DFT results

Formula & System & Method & Remark & Result \\
\hline
amorphous InGaZnO4 of low density (5.24 g/cm³) & Ga atom (neighbours O at 1.85, 1.87 and 1.89 Å; nearest metal Zn at 2.84 Å; 1.78 Å from the defect) with the most spin in its sphere at an O vacancy (charge +1; the missing O was bonded to 2 Ga and 1 Zn; nearest metals Zn at 1.8 Å, Ga at 1.8 Å, Ga at 2.8 Å, Ga at 3.7 Å and In at 3.9 Å) & DFT (r2SCAN) & not checked against measurements; a learned potential made the glass; this method's Ga and In couplings were 30 to 70% too small in two measured radicals; the isotropic part lacks core polarization; this form is never the stable one in HSE06 & isotropic hyperfine parameter for ⁶⁹Ga 2101 MHz; ⁶⁹Ga hyperfine tensor eigenvalue closest to zero 2029 MHz; gallium-69 principal hyperfine parameter A of intermediate magnitude 2030 MHz; largest-magnitude principal value of the ⁶⁹Ga hyperfine tensor 2244 MHz \\
monoclinic Hf$_{0.5}$Zr$_{0.5}$O$_2$, space group P21/c, anion-doped with nitrogen (6.25% of anion sites) and containing 3.12% compensating oxygen vacancies & stress-free, one quasi-random Hf16Zr16O58N4 cell & hybrid DFT (HSE06) & not checked against measurements & calculated band gap (counting any defect levels) 4.49 eV \\
the aqueous conversion of [MoO2(PO4)(OH)(H2O)]²⁻ (octahedral, singlet, ligand bound by 2 phosphoryl O) to [MoO3(HPO4)]²⁻ (tetrahedral, singlet, ligand bound by 1 phosphoryl O, protonated at phosphoryl O) & balanced by liquid water; ligand, in any protonation state: phosphate & ωB97M-V/SMD//B3LYP-D4 with 12 explicit outer waters and a learned potential's vibrations & not checked against measurements; unsure by about 10 kJ/mol & Gibbs energy change under standard-state conditions at 25 °C 23.0 kJ mol⁻¹ \\
amorphous phase of In-Ga-Zn-O with 1:1:2 cation stoichiometry & Zn atom (bonded to 4 O; 3.77 Å from the defect) at an O vacancy (charge +2; the missing O was bonded to 2 Ga and 1 Zn; nearest metals Ga at 2.1 Å, Zn at 2.4 Å, Zn at 3.1 Å, Ga at 3.2 Å and Zn at 3.5 Å) & HSE06 on r2SCAN geometries & such values missed their lab check; a learned potential made the glass & QCC C_Q for Zn-67 14.7 MHz \\
freestanding (-101)-oriented monoclinic HfO$_2$ (P21/c) thin film with a thickness of 12 cation layers & bare & LDA on r2SCAN+rVV10 geometries & not checked against measurements & surface energy γ (mean of both faces) 1.71 J/m²; E − E(bulk monoclinic P21/c) 309.3 meV per cation; absolute vacuum-level difference between the two surfaces 0.00 eV \\
CH$_3$Cl* → CH$_3$* + Cl* on Ni/Si-terminated NiSi(111) & - & optB88-vdW//rev-vdW-DF2 & not checked against measurements & reaction energy at infinite separation of the adsorbed species -2.51 eV \\
SiHCl$_3$ adsorption complex on clean Ni(111) & coverage 1.20 per nm², intact & r2SCAN+rVV10 & at best metastable, as a reacted form is lower in r2SCAN+rVV10 & surface deformation energy 0.01 eV; adsorbate preparation energy 0.00 eV; interaction energy of adsorbate and substrate frozen in their adsorbed geometries -0.57 eV; ΔE$_c$,nl on adsorption (nonlocal dispersion term) -0.41 eV; change in zero-point energy upon adsorption 0.00 eV; top harmonic vibrational wavenumber of the adsorbate 2297 1/cm \\
CH$_3$NC(CH$_3$)NCH$_2$ on Co/Si-terminated CoSi(100) & - & optB88-vdW//rev-vdW-DF2 & the same calculation in rev-vdW-DF2 missed its lab check & adsorbate binding energy (negative = attractive) -3.13 eV; formation energy E$_f$ with respect to gaseous CH$_4$, NH$_3$ and H$_2$ 2.90 eV \\
zinc blende AlN with Zn on 4.17% of the cation sites and Si on 4.17% of the cation sites & stress-free, one quasi-random Al44Zn2Si2N48 cell & DFT (r2SCAN) & not checked against measurements & energy difference from the wurtzite phase, E − E$_{wurtzite}$ 50.3 meV per formula unit \\
gaseous Mo(PhEt)(CO)⁺ & doublet, cation of: carbonyl(ethylbenzene)molybdenum & ωB97X-D3(BJ) & - & q$_{Hirshfeld}$(Mo) 0.54 e; Hirshfeld charge on the ethylbenzene ligand 0.46 e; net Hirshfeld charge on coordinated CO 0.00 e; net Hirshfeld spin population at the Mo site 0.83; Hirshfeld spin population on the ethylbenzene ligand 0.16; carbonyl ligand Hirshfeld spin population 0.01 \\
gas-phase reaction NiF2 + H2 → NiHF + HF & - & transition-state theory on CCSD(T)//PBE0-D3(BJ) & not checked against measurements; the program warned about an electronic state; oxidative addition wasn't searched & base-10 logarithm of the per-molecule reaction rate in s⁻¹ at 200 °C and p(co-reactant) = 100 Pa -3.0; base-10 logarithm of the per-molecule reaction rate in s⁻¹ at 300 °C and p(co-reactant) = 100 Pa -1.6; base-10 logarithm of the per-molecule reaction rate in s⁻¹ at 400 °C and p(co-reactant) = 100 Pa -0.6 \\
wurtzite GaN with Mg on 25% of the cation sites and W on 8.33% of the cation sites & stress-free, one quasi-random Ga32Mg12W4N48 cell & DFT (PBEsol) & not checked against measurements & piezoelectrically stiffened longitudinal sound velocity along the c axis 6.84 km s⁻¹ \\